Simulation summary

Ge3V5 (P63/mcm) by r2SCAN+rVV10 -> shear modulus 92 GPa, Young's modulus 222 GPa
Ag3LiMg (P21/m) by r2SCAN (remark: −2.76 eV on another face) -> adsorption energy of O less that of OOH by r2SCAN -3.78 eV
Nb3Ge2 (P4/mbm) by r2SCAN -> shear modulus 96 GPa, Young's modulus 245 GPa
Ag6Br8Cd (Fm-3m) by r2SCAN+rVV10 -> net moment 0.00 μB per atom
B2MnO4 (010) (Pbcn) by r2SCAN+U -> surface energy 0.63 J/m²
Bi2In2Se5 (P-3m1), (0001) surface by r2SCAN+rVV10 -> work function 4.79 eV
bixbyite In2O3, gap: HSE06, wavelength: 589, thickness: 500 by r2SCAN with independent particles and HSE06's gap -> spread of the onset of absorption between polarisations 0.00 eV, absorption coefficient at 589 nm 0.00 per μm, limiting solar efficiency of a film 500 nm thick 2.2 %, electronic permittivity by independent particles 3.96 [expt.: electronic permittivity = 3.95]
B4ThW (010) (Cmmm) by r2SCAN+rVV10 -> surface energy 2.64 J/m²